First-principles data

Crystal; System; Theory; Remark; Result
α-cristobalite SiO₂(101) with a surface F concentration of 4.9 × 10¹⁴ atoms/cm²; etch step (*O)3SiF + Cl(g) → (*O)2SiClF + *O• (Cl• breaking the Si-O back bond, from the Si side), simulation cell of 1.63 nm²; transition-state theory on HSE06-D3(BJ)//r2SCAN+rVV10 with a CCSD(T) cluster correction; "this method missed its lab check on barriers; a lower path may exist; semilocal DFT tends to lower or remove radicals' barriers; without the halogen atom's spin-orbit coupling"; "log10 of the reaction rate per free site in s⁻¹ from the gas phase at 1 Torr and 25 °C -27.4; log10 of the reaction rate per free site in s⁻¹ from the gas phase at 1 Torr and 250 °C -13.7; log10 of the reaction rate per free site in s⁻¹ from the gas phase at 1 Torr and 600 °C -6.4"
Ge(111) surface with each topmost Ge atom bonded to one H atom; "etch step (*Ge)2GeF2 + HF(g) → (*Ge)GeF3 + *GeH (HF breaking the Ge-Ge back bond; once the site has reacted with 1 HF), simulation cell of 1.25 nm²"; transition-state theory on HSE06-D3(BJ)//r2SCAN+rVV10; r2SCAN+rVV10 missed its lab check on barriers; "log10 of the reaction rate per free site in s⁻¹ from the gas phase at 1 Torr and 25 °C -20.3; log10 of the reaction rate per free site in s⁻¹ from the gas phase at 1 Torr and 250 °C -10.4; log10 of the reaction rate per free site in s⁻¹ from the gas phase at 1 Torr and 600 °C -5.0; common logarithm of the rate coefficient in s⁻¹ for crossing the barrier from the adsorbed state at 25 °C -16.3; common logarithm of the rate coefficient in s⁻¹ for crossing the barrier from the adsorbed state at 250 °C -4.1; common logarithm of the rate coefficient in s⁻¹ for crossing the barrier from the adsorbed state at 600 °C 2.4"
Si(001)-(2×1)-Cl surface; "reaction GeH4(g) + Cl* → H* + GeH3Cl(g) (exchange with a surface group; the two bonds swap partners) at a surface Ge atom next to Ge, A = 2.36 nm² per surface cell"; transition-state theory on r2SCAN+rVV10; not checked against measurements; "log10 of the reaction rate per free site in s⁻¹ from the gas at 1 Torr and 400 °C -7.2; log10 of the reaction rate per free site in s⁻¹ from the gas at 1 Torr and 600 °C -4.9; log10 of the reaction rate per free site in s⁻¹ from the gas at 1 Torr and 800 °C -3.3; log10 of the reaction rate per free site in s⁻¹ from the gas at 1 Torr and 1000 °C -2.3"
otherwise H-covered Si(001)-2×1; reaction SiF4(g) → SiF3* + F* (dissociative adsorption) at the two atoms of one dimer (bare Si and bare Si), 2.36 nm² cell; transition-state theory on RPBE//r2SCAN+rVV10; r2SCAN+rVV10 missed its lab check on barriers; "log10 of the reaction rate per free site (s⁻¹) from the gas phase at 1 Torr and 400 °C -2.2; log10 of the reaction rate per free site (s⁻¹) from the gas phase at 1 Torr and 600 °C -1.1; log10 of the reaction rate per free site (s⁻¹) from the gas phase at 1 Torr and 800 °C -0.4; log10 of the reaction rate per free site (s⁻¹) from the gas phase at 1 Torr and 1000 °C 0.1"
H-covered 4H-SiC(000-1) with bilayer steps; "reaction NH3(g) + H* → NH2* + H2(g) (exchange with a surface group; the two bonds swap partners) at a surface Si atom at a step's edge, 2.62 nm² cell"; transition-state theory on ωB97M-V//r2SCAN+rVV10 with a CCSD(T) cluster correction; not checked against measurements; "log10 of the reaction rate per free site in s⁻¹ from the gas at 1 Torr and 1100 °C -5.5; log10 of the reaction rate per free site in s⁻¹ from the gas at 1 Torr and 1350 °C -4.0; log10 of the reaction rate per free site in s⁻¹ from the gas at 1 Torr and 1600 °C -2.8"
clean Si₀.₇₅Ge₀.₂₅(001)-(2×1) surface; reaction SiH2Cl2(g) → SiHCl2* + H* (dissociative adsorption) at the two atoms of one dimer (bare Si and bare Si), A = 2.41 nm² per surface cell; transition-state theory on rev-vdW-DF2//r2SCAN+rVV10; "r2SCAN+rVV10 missed its lab check on barriers; one random arrangement of the alloy"; "log10 of the reaction rate per free site in s⁻¹ from the gas at 1 Torr and 400 °C 1.8; log10 of the reaction rate per free site in s⁻¹ from the gas at 1 Torr and 600 °C 1.7; log10 of the reaction rate per free site in s⁻¹ from the gas at 1 Torr and 800 °C 1.7; log10 of the reaction rate per free site in s⁻¹ from the gas at 1 Torr and 1000 °C 1.8; log10 of the rate coefficient in s⁻¹ for crossing the barrier out of the adsorbed state at 400 °C 9.5; log10 of the rate coefficient in s⁻¹ for crossing the barrier out of the adsorbed state at 600 °C 9.9"
a-Si₃N₄ with 4.3 NH₂/nm² and 4.3 NH/nm²; "etch step (*N)2SiF2 + HF(g) → (*N)SiF3 + *NH (HF breaking the Si-N back bond, with a neighbouring group of the surface as the proton's relay; once the site has reacted with 1 HF), Si site with initial bond lengths Si-F 1.59, 1.61 Å and Si-N 1.73, 1.75 Å, breaking the 1.73 Å bond, 1.16 nm² cell"; transition-state theory on HSE06-D3(BJ)//r2SCAN+rVV10; "r2SCAN+rVV10 missed its lab check on barriers; its edge-sharing tetrahedra may be unusually reactive; one patch of a glass that a learned potential made; one site of one small amorphous model; the surface is metastable, as it has a lower form"; "log10 of the reaction rate per free site in s⁻¹ from the gas phase at 1 Torr and 25 °C -21.5; log10 of the reaction rate per free site in s⁻¹ from the gas phase at 1 Torr and 250 °C -11.4; log10 of the reaction rate per free site in s⁻¹ from the gas phase at 1 Torr and 600 °C -6.1; common logarithm of the rate coefficient in s⁻¹ for crossing the barrier from the adsorbed state at 25 °C -21.0; common logarithm of the rate coefficient in s⁻¹ for crossing the barrier from the adsorbed state at 250 °C -6.9; common logarithm of the rate coefficient in s⁻¹ for crossing the barrier from the adsorbed state at 600 °C 0.6"
bare Mo(110); etch step CH3F(g) → CH3 (on 3 Mo) + F (on 3 Mo) (CH3F breaking its C-F bond), 1.12 nm² cell; transition-state theory on RPBE//r2SCAN+rVV10; not checked against measurements; "log10 of the reaction rate per free site (s⁻¹) from the gas at 1 Torr and 25 °C -14.8; log10 of the reaction rate per free site (s⁻¹) from the gas at 1 Torr and 250 °C -7.4; log10 of the reaction rate per free site (s⁻¹) from the gas at 1 Torr and 600 °C -3.1"
amorphous InGaZnO₄ with 6.9×10¹⁴ OH/cm²; "reaction O-Ta(NtBu)(NEt2)2* + H2O → O-Ta(NtBu)(NEt2)(OH)* + HNEt2 (co-reactant's ligand exchange; following O-H* + Ta(NtBu)(NEt2)3 → O-Ta(NtBu)(NEt2)2* + HNEt2; the grafted Ta is bonded to two O of the surface), A = 1.16 nm² per surface cell"; transition-state theory on ωB97M-V//r2SCAN+rVV10; "r2SCAN+rVV10 missed its lab check on barriers; a higher saddle may lie on the way; one patch of a glass that a learned potential made; the reference surface relaxed to a lower form"; "log10 of the reaction rate per free site in s⁻¹ from the gas at 1 Torr and 200 °C 2.6; log10 of the reaction rate per free site in s⁻¹ from the gas at 1 Torr and 300 °C 2.5; log10 of the reaction rate per free site in s⁻¹ from the gas at 1 Torr and 400 °C 2.4; log10 of the rate coefficient in s⁻¹ for crossing the barrier out of the adsorbed state at 100 °C 2.0; log10 of the rate coefficient in s⁻¹ for crossing the barrier out of the adsorbed state at 200 °C 4.3; log10 of the rate coefficient in s⁻¹ for crossing the barrier out of the adsorbed state at 300 °C 5.7"
clean (11-20)-oriented AlN surface; "reaction SiH4(g) → SiH3* + H* (dissociative adsorption; SiH3 goes to the N atom and H to the Al atom) at two bonded surface atoms (bare Al and bare N), A = 1.07 nm² per surface cell"; transition-state theory on HSE06-D3(BJ)//r2SCAN+rVV10; r2SCAN+rVV10 missed its lab check on barriers; "log10 of the reaction rate per free site in s⁻¹ from the gas at 1 Torr and 1600 °C 4.5; log10 of the rate coefficient in s⁻¹ for crossing the barrier out of the adsorbed state at 1100 °C 12.5; log10 of the rate coefficient in s⁻¹ for crossing the barrier out of the adsorbed state at 1350 °C 12.5; log10 of the rate coefficient in s⁻¹ for crossing the barrier out of the adsorbed state at 1600 °C 12.5"
clean (100) facet of MgO; "etch step *Mg + *OH + HCl(g) → *Mg-Cl + H2O(g) (HCl turning OH into H2O; once the site has reacted with 1 HCl), simulation cell of 1.41 nm²"; transition-state theory on rev-vdW-DF2//r2SCAN+rVV10; "not checked against measurements; the products lie above the transition state"; "log10 of the reaction rate per free site in s⁻¹ from the gas phase at 1 Torr and 250 °C 0.1; log10 of the reaction rate per free site in s⁻¹ from the gas phase at 1 Torr and 600 °C 1.3; common logarithm of the rate coefficient in s⁻¹ for crossing the barrier from the adsorbed state at 25 °C -3.5; common logarithm of the rate coefficient in s⁻¹ for crossing the barrier from the adsorbed state at 250 °C 3.6; common logarithm of the rate coefficient in s⁻¹ for crossing the barrier from the adsorbed state at 600 °C 7.3"
H-terminated GaN(0001) apart from the reaction site; "reaction Ga(CH3)3(g) + NH2* → NH(Ga(CH3)2)* + CH4(g) (exchange with a surface group; the two bonds swap partners) at a surface Ga atom, three-quarters of the surface atoms H-terminated, an adjacent Ga among them, A = 1.05 nm² per cell"; transition-state theory on RPBE//r2SCAN+rVV10; "not checked against measurements; other bonds change too; the surface rearranged as it relaxed"; "log10 of the reaction rate per free site in s⁻¹ from the gas at 1 Torr and 700 °C -7.3; log10 of the reaction rate per free site in s⁻¹ from the gas at 1 Torr and 900 °C -6.0; log10 of the reaction rate per free site in s⁻¹ from the gas at 1 Torr and 1100 °C -5.0"
bare α-Al2O3(0001); "etch step *AlCl + HCl(g) → *AlCl-Cl + H (on 1 O) (HCl splitting its H-Cl bond; once the site has reacted with 1 HCl), 1.37 nm² cell"; transition-state theory on HSE06-D3(BJ)//r2SCAN+rVV10; "not checked against measurements; a barrierless path may exist"; "log10 of the reaction rate per free site (s⁻¹) from the gas at 1 Torr and 250 °C 3.2; log10 of the reaction rate per free site (s⁻¹) from the gas at 1 Torr and 600 °C 2.8; log10 of the unimolecular rate constant in s⁻¹ at 25 °C, adsorbed state to transition state -1.0; log10 of the unimolecular rate constant in s⁻¹ at 250 °C, adsorbed state to transition state 4.7; log10 of the unimolecular rate constant in s⁻¹ at 600 °C, adsorbed state to transition state 7.7"
clean Si(001)-2×1, with one Sn atom in the nearest like top site that isn't bonded to the site; reaction SiH4(g) → SiH3* + H* (dissociative adsorption) at the two atoms of one dimer (bare Si and bare Si), 2.36 nm² cell; transition-state theory on rev-vdW-DF2//r2SCAN+rVV10; r2SCAN+rVV10 missed its lab check on barriers; "log10 of the reaction rate per free site in s⁻¹ from the gas at 1 Torr and 400 °C 2.5; log10 of the reaction rate per free site in s⁻¹ from the gas at 1 Torr and 600 °C 2.6; log10 of the reaction rate per free site in s⁻¹ from the gas at 1 Torr and 800 °C 2.8; log10 of the reaction rate per free site in s⁻¹ from the gas at 1 Torr and 1000 °C 2.9; log10 of the rate coefficient in s⁻¹ for crossing the barrier out of the adsorbed state at 400 °C 9.7; log10 of the rate coefficient in s⁻¹ for crossing the barrier out of the adsorbed state at 600 °C 10.2"
otherwise H-covered Si0.25Ge0.75(001)-2×1; reaction Si2H6(g) → SiH3* + SiH3* (dissociative adsorption) at the two atoms of one dimer (bare Si and bare Si), 2.51 nm² cell; transition-state theory on rev-vdW-DF2//r2SCAN+rVV10; "r2SCAN+rVV10 missed its lab check on barriers; one random arrangement of the alloy"; "log10 of the reaction rate per free site in s⁻¹ from the gas at 1 Torr and 300 °C 0.1; log10 of the reaction rate per free site in s⁻¹ from the gas at 1 Torr and 400 °C 0.3; log10 of the reaction rate per free site in s⁻¹ from the gas at 1 Torr and 500 °C 0.5; log10 of the rate coefficient in s⁻¹ for crossing the barrier out of the adsorbed state at 300 °C 8.0; log10 of the rate coefficient in s⁻¹ for crossing the barrier out of the adsorbed state at 400 °C 8.6; log10 of the rate coefficient in s⁻¹ for crossing the barrier out of the adsorbed state at 500 °C 9.1"
Ge(001)-(2×1)-Cl surface; "reaction SiH4(g) + Cl* → H* + SiH3Cl(g) (exchange with a surface group; the two bonds swap partners) at a surface Sn atom next to Ge, A = 2.56 nm² per surface cell"; transition-state theory on r2SCAN+rVV10; not checked against measurements; "log10 of the reaction rate per free site in s⁻¹ from the gas at 1 Torr and 300 °C -7.0; log10 of the reaction rate per free site in s⁻¹ from the gas at 1 Torr and 400 °C -5.6; log10 of the reaction rate per free site in s⁻¹ from the gas at 1 Torr and 500 °C -4.5"